Calculated properties

- gas-phase reaction BMe2(iPr) → BMe2 + iPr: r2SCAN-D4//PBE0-D3(BJ) (remark: not checked against measurements) bond dissociation enthalpy (BDE) at 298 K 361.1 kJ mol⁻¹
- gas-phase reaction W(iPr)Cl5 → WCl5 + iPr: r2SCAN-D4//PBE0-D3(BJ) (remark: spin-orbit coupling is treated only roughly) bond dissociation enthalpy (BDE) at 298 K 74.5 kJ mol⁻¹
- gas-phase reaction BCl3 → BCl2 + Cl: ωB97M-V//PBE0-D3(BJ) (remark: not checked against measurements) bond dissociation enthalpy (BDE) at 298 K 503.8 kJ mol⁻¹, G(products) − G(reactants) at 298 K and 1 bar 460 kJ mol⁻¹, G(products) − G(reactants) at 500 K and 1 bar 431 kJ mol⁻¹, G(products) − G(reactants) at 700 K and 1 bar 401 kJ mol⁻¹
- the gas-phase reaction WOF4(NH3) → WOF4 + NH3: CCSD(T)//PBE0-D3(BJ) bond dissociation enthalpy (BDE) at 298 K 107.5 kJ mol⁻¹
- gas-phase reaction SiCl3(NHEt) → SiCl3 + NHEt: ωB97M-V//PBE0-D3(BJ) (remark: not checked against measurements) bond dissociation enthalpy (BDE) at 298 K 439.3 kJ mol⁻¹, G(products) − G(reactants) at 298 K and 1 bar 387 kJ mol⁻¹, G(products) − G(reactants) at 500 K and 1 bar 349 kJ mol⁻¹, G(products) − G(reactants) at 700 K and 1 bar 312 kJ mol⁻¹
- gas-phase reaction Sn(vinyl)Cl3 → SnCl3 + vinyl: ωB97M-V//PBE0-D3(BJ) (remark: not checked against measurements) bond dissociation enthalpy (BDE) at 298 K 309.2 kJ mol⁻¹, G(products) − G(reactants) at 298 K and 1 bar 258 kJ mol⁻¹, G(products) − G(reactants) at 500 K and 1 bar 221 kJ mol⁻¹, G(products) − G(reactants) at 700 K and 1 bar 185 kJ mol⁻¹
- gas-phase reaction TiPh(NMe2)3 → Ti(NMe2)3 + Ph: r2SCAN-D4//PBE0-D3(BJ) (remark: not checked against measurements) bond dissociation enthalpy (BDE) at 298 K 309.6 kJ mol⁻¹
- gas-phase reaction MoFCl5 → MoCl5 + F: CCSD(T)//PBE0-D3(BJ) bond dissociation enthalpy (BDE) at 298 K 259.0 kJ mol⁻¹
- gas-phase reaction LaCp3(NH2Me) → LaCp3 + MeNH2: r2SCAN-D4//PBE0-D3(BJ) (remark: not checked against measurements) bond dissociation enthalpy (BDE) at 298 K 82.6 kJ mol⁻¹
- gas-phase reaction Rh(EtCp)(cod) → Rh(EtCp) + cod, cod: 1,5-cyclooctadiene: PBE0-D3(BJ) (remark: not checked against measurements) bond dissociation enthalpy (BDE) at 298 K 359.9 kJ mol⁻¹, reaction entropy at 298 K and 1 bar 235 J/(mol K)
- gas-phase reaction Si(NHMe)(OMe)3 → Si(OMe)3 + NHMe: r2SCAN-D4//PBE0-D3(BJ) (remark: not checked against measurements) bond dissociation enthalpy (BDE) at 298 K 417.3 kJ mol⁻¹
- gas-phase reaction GeCl4(PMe3) → GeCl4 + PMe3: PBE0-D3(BJ) (remark: not checked against measurements) bond dissociation enthalpy (BDE) at 298 K 47.9 kJ mol⁻¹, reaction entropy at 298 K and 1 bar 158 J/(mol K)
- gas-phase reaction Sn(tBu)(NMe2)3 → Sn(tBu)(NMe2)2 + NMe2: PBE0-D3(BJ) (remark: not checked against measurements) bond dissociation enthalpy (BDE) at 298 K 223.0 kJ mol⁻¹, reaction entropy at 298 K and 1 bar 200 J/(mol K)
- gas-phase reaction BCl2(OMe) → BCl2 + OMe: r2SCAN-D4//PBE0-D3(BJ) (remark: not checked against measurements) bond dissociation enthalpy (BDE) at 298 K 528.4 kJ mol⁻¹
- gas-phase reaction MoCl5(NHMe) → MoCl5 + NHMe: ωB97M-V//PBE0-D3(BJ) (remark: not checked against measurements; unsure, as CCSD(T) disagrees) bond dissociation enthalpy (BDE) at 298 K 119.1 kJ mol⁻¹, G(products) − G(reactants) at 298 K and 1 bar 68 kJ mol⁻¹, G(products) − G(reactants) at 500 K and 1 bar 32 kJ mol⁻¹, G(products) − G(reactants) at 700 K and 1 bar -3 kJ mol⁻¹
- the gas-phase reaction Zn(nPr)Cl → ZnCl + nPr: ωB97M-V//PBE0-D3(BJ) (remark: this method missed its lab check) bond dissociation enthalpy (BDE) at 298 K 294.1 kJ mol⁻¹, G(products) − G(reactants) at 298 K and 1 bar 244 kJ mol⁻¹, G(products) − G(reactants) at 500 K and 1 bar 209 kJ mol⁻¹, G(products) − G(reactants) at 700 K and 1 bar 174 kJ mol⁻¹